Computed values

Compound, Space group, Case, Method, Mean density of states in a window of roughly ±0.4 eV centred on E_F [states/eV per atom]
trigonal TaWSSe3, P3m1, -, HSE06+D3(BJ), 0.287
HfCo2Ga, P63/mmc, "W substituting for Hf, 12.5% W", TM, 1.064
monoclinic Hf2PtGa2, C2/m, "zirconium substitutional on hafnium (10-fold site), 1 out of 12", GGA-PBEsol, 0.602
tetragonal TaPt9Ga2, P4/mmm, "silicon substitutional on gallium, 1 out of 8", SG4, 0.402
Mg6ZnGa, Amm2, "neutral Zn vacancy, 32-atom cell", GGA-PBEsol, 0.383
HfIrGe, P63mc, "neutral Ir vacancy, 36-atom cell", DFT-LDA, 0.564
monoclinic Mg4Pt2PdIn, C2/m, -, HSE06 hybrid DFT, 0.243
Cu6SnO8, Fm-3m, "neutral Sn interstitial, 30-atom cell", r2SCAN+SOC, 0.468